First-principles data

Formula & Space group & Theory & ΔE$_{mix}$ vs. R3 Zr$_3$S$_2$Se$_4$ and R3 Zr$_3$S$_2$Te$_4$ [meV/atom] \\
\hline
S2 Se1 Te3 Zr3 & P1 & r2SCAN+D3(BJ) & 4.349 \\